First-principles data

Q: What does PBEsol on HSE06 geometries give for As on Si's site next to interstitial C in diamond cubic Si [Fd-3m] (charge 0, spin 1/2, about Cs symmetry, nucleus: Si with 1 C at 1.86 Å and 3 Si at 2.32 to 2.43 Å, 1.86 Å from the atom with the most spin) (remark: sensitive to the k-mesh; the isotropic part lacks core polarization)?
A: The isotropic ²⁹Si hyperfine coupling a is 16.0 MHz and the axial ²⁹Si hyperfine coupling b (A∥ = a + 2b) is 0.42 MHz.